Simulation summary

## BiSc2SbO8 (Cmmm, #65)
r2SCAN results
effective electron mass in the a direction: 0.27 m_e
me* along c: 0.35 m_e
electron effective mass me* along the b direction: 0.49 m_e

## K3NdSi2O7 (P6_3/mcm, #193)
r2SCAN results
electron mass m* in the basal (ab) plane: 0.63 m_e
me* along c: 0.53 m_e

## Ca11InSb9 (Iba2, #45)
r2SCAN+rVV10 results
electron effective mass me* along the b direction: 0.81 m_e
me* along c: 1.5 m_e
effective electron mass in the a direction: 6.6 m_e

## Cs6Dy21S34Cl (C2/m, #12)
r2SCAN+rVV10 results
effective mass of electrons at an angle of 17° to [101]: 0.57 m_e
electron effective mass me* along the b direction: 0.63 m_e
effective mass of electrons at an angle of 2° to [10−1]: 0.70 m_e

## C12H10Cl3N2Sb (P-1, #2)
r2SCAN+rVV10 results
electron effective mass at 10° from the a axis: 1.9 m_e
electron effective mass at 11° from the normal to the ac plane: 4.1 m_e

## (C8H12N2)(C2H2O4) (P-1, #2)
r2SCAN+rVV10 results
electron effective mass me* along the b direction: 2.7 m_e
electron effective mass at 3° from the a axis: 3.9 m_e

## Gd2H2BrCl3 (P3m1, #156)
r2SCAN+rVV10 results
electron mass m* in the basal (ab) plane: 44 m_e

## Cs2AmF8 (I4/mmm)
r2SCAN results
electron mass m* in the basal (ab) plane: 27 m_e
me* along c: 19 m_e

## YTa3O9 (P1, #1)
r2SCAN results
electron effective mass me* along the b direction: 0.51 m_e
me* at 12° from the (100) plane normal: 0.55 m_e
effective mass of electrons along the ab-plane normal: 12 m_e

## monoclinic neodymium aluminum borate (C2/c, #15)
r2SCAN results
me* at 3° from c: 0.95 m_e
electron effective mass me* along the b direction: 3.0 m_e
me* at 3° from the (100) plane normal: 7.7 m_e

## NaTh2P3 (Immm, #71)
r2SCAN+rVV10 results
effective electron mass in the a direction: 0.23 m_e
me* along c: 0.32 m_e
electron effective mass me* along the b direction: 1.0 m_e

## Ba2Ag2TeSeF2 (P4mm)
r2SCAN results
electron mass m* in the basal (ab) plane: 0.32 m_e
me* along c: 0.42 m_e

## Rb2HfBr2F4 (I4/mmm, #139)
r2SCAN+rVV10 results
electron mass m* in the basal (ab) plane: 25 m_e
me* along c: 2.5 m_e

## KNa2PO3S (Cm, #8)
r2SCAN results
me* at 18° from the (100) plane normal: 0.39 m_e
electron effective mass me* along the b direction: 0.45 m_e
me* at 18° from c: 0.49 m_e

## KAu2SbS4 (I222, #23)
r2SCAN+rVV10 results
effective electron mass in the a direction: 0.91 m_e
electron effective mass me* along the b direction: 1.1 m_e
me* along c: 1.4 m_e

## IrF6 (Pnma)
r2SCAN+rVV10 results
effective electron mass in the a direction: 20 m_e

## Ag3NbS4 (Pmn21)
r2SCAN results
me* along c: 1.2 m_e
electron effective mass me* along the b direction: 1.9 m_e
effective electron mass in the a direction: 4.2 m_e

## C7H16N2O4 (P2_1, #4)
r2SCAN+rVV10 results
electron effective mass me* along the b direction: 2.3 m_e
me* along c: 5.4 m_e
effective mass of electrons normal to the (100) plane: 34 m_e

## ordered HgI0.5Br1.5 (Pmm2, #25)
r2SCAN+rVV10 results
electron effective mass me* along the b direction: 0.22 m_e
effective electron mass in the a direction: 0.25 m_e
me* along c: 0.29 m_e

## Rb2IrF6 (P-3m1)
r2SCAN results
electron mass m* in the basal (ab) plane: 18 m_e

## Cs3Mo2O7Br (P6_3/mmc, #194)
r2SCAN results
electron mass m* in the basal (ab) plane: 21 m_e
me* along c: 3.2 m_e

## C16H10N2O3 (P-1, #2)
r2SCAN+rVV10 results
effective mass of electrons at an angle of 15° to [111]: 5.1 m_e
effective mass of electrons at an angle of 16° to [11−1]: 8.3 m_e
effective mass of electrons at an angle of 10° to [1−10]: 37 m_e

## Hg2Ta2F11 (C2/c, #15)
r2SCAN results
me* at 3° from the (100) plane normal: 0.099 m_e

## Na3Tb2SbTe6 (C2/m, #12)
r2SCAN+rVV10 results
me* (2° from c*): 0.74 m_e
electron effective mass at 2° from the a axis: 1.0 m_e
electron effective mass me* along the b direction: 1.6 m_e

## CsBBr3 (Pnnm, #58)
r2SCAN+rVV10 results
me* along c: 0.43 m_e
electron effective mass me* along the b direction: 0.62 m_e
effective electron mass in the a direction: 0.81 m_e

## AcAlWO6 (P-31c, #163)
r2SCAN results
electron mass m* in the basal (ab) plane: 1.2 m_e
me* along c: 2.5 m_e

## wurtzite zinc selenide
r2SCAN results
electron mass m* in the basal (ab) plane: 0.14 m_e
me* along c: 0.12 m_e
measured: ZnSe (F-43m): electron mass = 0.14 m_e (298 K); ZnSe (zincblende, F-43m): electron mass = 0.14 m_e

## KLa2CuSe4 (Cmcm, #63)
r2SCAN+rVV10 results
effective electron mass in the a direction: 0.39 m_e
electron effective mass me* along the b direction: 0.94 m_e
me* along c: 2.7 m_e

## FeGeF6 (P-1)
r2SCAN+U results
me* (13° from c*): 0.56 m_e
effective mass of electrons at an angle of 6° to [1−10]: 0.62 m_e
effective mass of electrons at an angle of 13° to [110]: 0.67 m_e

## C12H24Br8Fe3N24 (P-3)
r2SCAN+rVV10 results
me* along c: 12 m_e

## V(BF4)F (C2/c, #15)
r2SCAN+U results
me* at 10° from the (100) plane normal: 2.0 m_e
electron effective mass me* along the b direction: 2.2 m_e
me* at 10° from c: 3.5 m_e

## RuAs3 (P-1)
r2SCAN results
effective mass of electrons at an angle of 18° to [110]: 0.25 m_e
effective mass of electrons at an angle of 21° to [011]: 0.79 m_e
effective mass of electrons at an angle of 11° to [101]: 0.88 m_e